DFT results

| formula | case | functional | remark | result |
|---|---|---|---|---|
| In_Hf point defect close to the interface of amorphous HfO2 on amorphous In3GaZn2O8 | a-In3GaZn2O8 side, 0.0 Å from interface 1, site with 6 O nearest neighbors | HSE06 | one site in one model; involves a charge at which the stack's own anions bond to each other; this method missed its lab check | transition level above valence band of amorphous In3GaZn2O8 (+1/-1) 1.17 eV; transition level below conduction band of amorphous In3GaZn2O8 (+1/-1) 1.09 eV; transition level above valence band of amorphous HfO2 (+1/-1) 1.59 eV; transition level below conduction band of amorphous HfO2 (+1/-1) 3.97 eV |
| C on O's site with added H near the interface of amorphous Al2O3 on amorphous In3GaZn2O8 | 2.3 Å into the amorphous In3GaZn2O8 from interface 1 | r²SCAN | one site in one model; one charge is only metastable; the glass itself may hold the carrier; the same calculation in HSE06 missed its lab check | transition level above valence band of amorphous In3GaZn2O8 (0/-1) 1.41 eV |